Computed values

TlBa₆Ru₄NbO₁₈ in P3̄m1, No. 164 by r2SCAN+rVV10 => density 6.72 g/cm³, energy above competing phases 24 meV/atom, cohesive energy 5.63 eV/atom
Sc₂Ga₄O₉ in C2/m, No. 12, (1 0 0) facet by r²SCAN => ionization potential 6.92 eV
Ag₁₆RhB₁₅O₃₂ in P1, No. 1 by r2SCANh (remark: the magnetic order is undecided) => largest atomic moment 0.99 μB, magnetisation 0.03 T
Sm4Re3Al5 in C2221 by r²SCAN (remark: 4f moments left out) => net moment 0.00 μB per atom
Cu₈Cd₁₅BeIn₈S₃₂ in P4̄, No. 81 by r2SCANh => volume 22.8 Å³ per atom
CsZr₆Te₂ in I4/mmm, No. 139 by r2SCAN+rVV10 => volume 26.3 Å³ per atom
Ca7Mn8Si17O48 in P1, (110) surface by r2SCAN+U => surface energy 0.76 J/m²
AlTi₆O₃ in I4mm, No. 107 by r²SCAN => volume 12.5 Å³ per atom
Ba₂AcZr₃AsO₈ in Pmma, No. 51, hydrogen at an interstitial site by r2SCAN, against HSE06's band edges => defect's donor level, below the conduction-band bottom 0.41 eV, defect's deepest level, from the nearer band edge 0.41 eV, defect's acceptor level, above the valence-band top 1.28 eV, formation energy of interstitial H⁺ at the valence-band top 0.31 eV
CsTa₈B₂Te₈ in P4/m, No. 83 by r²SCAN => net moment 0.00 μB per atom
Ta₅Mo₂C₅ in I4/mmm, No. 139, (1 1 0) facet by r²SCAN => surface energy 2.03 J/m²
ottemannite tin sesquisulfide, hydrogen at an interstitial site by the study of a defect (r2SCAN+rVV10, against HSE06's band edges) => defect's formation energy in mid-gap, under the growth that favours it 1.07 eV
CaGe3 in R-3m by r2SCAN+rVV10 => volume 23.1 Å³ per atom
SrTh2(CN2)2N2 in R-3m, (01-15) surface by r²SCAN => semilocal ionisation energy 3.82 eV, semilocal electron affinity 1.57 eV
Sn₃Sb₄ in R3̄m, No. 166 by r2SCAN+rVV10 => volume 29.2 Å³ per atom
YNiSi in P6₃/mmc, No. 194 by r²SCAN => density 5.36 g/cm³, cohesive energy 5.30 eV/atom, states at Fermi level 0.861 per eV per atom